Computed values

We ran vdW-DF3-opt1 on WRhPt (Imm2) and found that its DOS near EF (about ±0.2 eV) is 0.593 states/eV per atom and its average Fermi velocity is 5.753 10⁵ m/s.

When a 2D sheet of VSnS2Se2 (Pm) (layer count 2) is calculated with rev-vdW-DF2, the net magnetic moment μ is 0.1 μB per atom.

We ran r2SCAN on thallium incorporated on the gallium sublattice in MgGa2SnAs4 (I-42m) (1 of 8 replaced) and found that its substitution energy E_sub is 1.0 eV.

We ran r2SCAN on Sn substituting for Si in MnP-type PdSi (Pnma) (1 in 16) and found that its DOS near EF (about ±0.4 eV) is 0.265 states/eV per atom.

We ran HSE06 on a neutral zinc-on-yttrium antisite in YRhZn (P31m) (27-atom supercell, referenced to the pure elements) (remark: doubtful: it includes the strain energy of another functional's geometry) and found that its defect formation enthalpy ΔHf is 1.8 eV.

When Y substituting for La in La2FeIn8 (P4/mmm) (1 in 8) is calculated with HSE06 (remark: not the ground state; doubtful: the cell isn't fully relaxed), the DOS near EF (about ±0.4 eV) is 0.388 states/eV per atom, the spin polarisation in the vicinity of the Fermi level is -7.62 %, the net spin magnetic moment per cell is 10.92 μ_B and the maximum site-projected spin moment is 3.086 μ_B.

We ran HISS on ScZrGe (P4/nmm) and found that its DOS near EF (about ±0.2 eV) is 0.316 states/eV per atom.

Measurements on ZnGeP2 (I-42d) find a formation enthalpy of -96.7 kJ/mol. We ran HSE06 on chalcopyrite-type ZnGeP2 and found that its ΔEf is -0.3 eV atom⁻¹.

We ran SOGGA11 on the neutral oxygen vacancy (next to 1 Mo and 2 Nb) in NbMoO4 (I-4m2) (cell size N_atoms = 30) and found that its DOS near EF (about ±0.4 eV) is 0.256 states/eV per atom.

We ran optPBE-vdW on MgFeAlO4 (Imma) (remark: not the ground state) and found that its atomic volume is 10 A^3/atom.

When the (010) Sr2PdO4 surface (Pbam) (9.8 Å thick) is calculated with MACE-MPA-0+D3(BJ) (machine-learned potential), the γ_surf is 1.7 J/m2.

We ran r2SCAN+SOC on the (010) HfZr3N2 surface (Amm2) (11.4 Å thick) and found that its WF is 3.3 eV.

When BaSr2Pd2 (Cmc21) is calculated with mBEEF (remark: doubtful: it includes the strain energy of another functional's geometry), the ΔEf is -0.5 eV atom⁻¹.

When manganese incorporated on the platinum sublattice in L12 Pt3Al (1 of 24 replaced) is calculated with AM05, the DOS near EF (about ±0.4 eV) is 0.551 states/eV per atom, the spin polarisation in the vicinity of the Fermi level is 9.96 %, the net spin magnetic moment per cell is 4.101 μ_B and the maximum site-projected spin moment is 3.629 μ_B.

When chlorine incorporated on the selenium sublattice (site 1 of 2) in Cd2HgSeTe2 (P3m1) (1 of 6 replaced) is calculated with r2SCAN, the a-axis lattice constant is 4.597 Å, the cell parameter along the c axis is 22.00 Å, the mean dopant–neighbour distance over the 4 closest atoms is 2.912 Å and the relative variation of the volume per atom is 1.234 %.

We ran r2SCAN on the (11-20) surface of ScSnO2 (R-3m) (4.8 Å film) and found that its DOS near EF (about ±0.2 eV) is 0.157 states/eV per atom.

When Zr2GaC (R-3m) is calculated with r2SCAN, the a-axis lattice constant is 3.333 Å, the cell parameter along the c axis is 21.03 Å, the density is 6.507 g/cc, the mean nearest-neighbour (NN) spacing is 2.467 Å and the closest atom–atom distance is 2.307 Å.

When Zr3AuN (Pm-3m) is calculated with HSE06, the bulk elastic modulus is 173 GPa.

When indium incorporated on the gallium sublattice (site 1 of 4) in La2AgGa10 (C2/m) (1 of 40 replaced) is calculated with BEEF-vdW, the DOS near EF (about ±0.4 eV) is 0.331 states/eV per atom.

When In3Al4P2As5 (Cm) is calculated with HSE12, the theoretical largest spacing between adjacent energy levels near the Fermi level is 2.333 eV and the theoretical energy gap between occupied and unoccupied states is 2.333 eV.

We ran PBEsol on Ca2MgS3 (Immm) and found that its isotropic aggregate VS is 3.998 km/s and its Debye temperature from elastic constants is 479.9 K.

We ran r2SCAN on the (110) surface of half-Heusler TiIrAs (F-43m) (10.4 Å film) and found that its ionization potential (IP) is 4.2 eV.

We ran HSE12s+SOC on a 2D sheet of HfPt3Se8 (C2/m) (number of layers: 1) (remark: doubtful: this k-mesh is coarse for a metal) and found that its electron affinity (EA) is 4.5 eV.

When Ba2Cu3BiO6 (P4/mmm) is calculated with TM (remark: doubtful: it includes the strain energy of another functional's geometry), the ΔEf is -1.5 eV atom⁻¹.